First-principles data

- monoclinic ZnGaInO4 in P2/m, no. 10, Si_Ga–Si_Ga, Ga and Zn ordered in rows, charge +2, Ci but nearly C2h symmetry, local vibrational mode: the 3rd highest of 8: r²SCAN (remark: its lab check passed, but had no case like this) harm. freq. 858 1/cm, ω_harm (both defect Si atoms as ³⁰Si instead of ²⁸Si) 845 1/cm
- monoclinic HfO2, S_O, 3-fold Hf-coordinated O site, mean distance 2.08 Å, total magnetic moment 1 μB for q = +3 and 0 μB for q = +2: HSE (remark: it has rearranged away from the named sites; one charge is never the lowest (negative U); such energies were too low in their lab check) vertical emission energy for recombination of a conduction band electron with the defect in charge state +3 3.33 eV
- the gas-phase dissociative electron attachment e⁻ + Me2CO → CH3C(O)CH2⁻ + H, parent molecule: acetone: r²SCAN-D4//ωB97X-D3(BJ) (remark: not checked against measurements) reaction threshold energy from thermochemistry at 0 K 2.28 eV
- a-InGaZnO (In:Ga:Zn = 1:3:2), O atom (neighbours Ga at 1.88 Å (which has 4 O), Ga at 1.90 Å (4 O), Ga at 1.99 Å (5 O); 3.3 Å from the defect) at an O vacancy (charge +2; the missing O was bonded to 1 In, 1 Ga and 1 Zn; nearest metals Zn at 2.4 Å, In at 2.5 Å, Ga at 2.8 Å, Zn at 3.1 Å and Zn at 3.3 Å), smeared by 1 eV, energy axis anchored to the peak position measured for ZnO: r²SCAN with a full core hole (remark: such values missed their lab check; a learned potential made the glass) oxygen K-edge XAS onset (0.25 Mb cross-section threshold) 532.53 eV, E_centroid (O K-edge XAS, 528–548 eV) 538.69 eV, O K-edge NEXAFS peak position (1st of 3) 534.6 eV, E_peak (O K-edge XAS, 2nd of 3 peaks) 540.3 eV, O K-edge XANES peak position (peak 3 of 3) 542.5 eV